- reaction RhCp(CO)2* → RhCp(CO)* + CO* on Rh(211) precovered with 7.9 O per nm², surface cell area 1.78 nm²: harmonic transition-state theory on optB88-vdW//rev-vdW-DF2 (remark: the same calculation in rev-vdW-DF2 missed its lab check on clean surfaces' barriers; the layer rearranges into a higher form than its reference, and a lower one may exist; an adsorbate's ring lies on the surface, and has nearly left its metal; the barrier may be too high, as the path starts above the reactants' lowest state; may be too fast, as any rise to the separated fragments isn't counted) log₁₀ of the forward rate constant k$_f$ (s⁻¹) at 200 °C 6.8, log₁₀ of the forward rate constant k$_f$ (s⁻¹) at 300 °C 7.9, log₁₀ of the forward rate constant k$_f$ (s⁻¹) at 400 °C 8.7
- beta-Ga2O3 (space group C2/m), Cl on O's site next to Li on Ga's site, charge +1, spin 1, on the Ga site with 4 O at a mean 1.84 Å and the O site with 3 Ga at a mean 1.91 Å, about Cs symmetry, nucleus: O with 1 Li at 1.84 Å and 2 Ga at 1.89 to 1.99 Å, with the most spin, mean of 2 alike: r²SCAN on HSE06 geometries (remark: in a test radical the isotropic part was over 25% off the all-electron value) a$_{iso}$(¹⁷O) -50.2 MHz, uniaxial hyperfine constant b of the oxygen-17 nucleus (A∥ = a + 2b) -55.5 MHz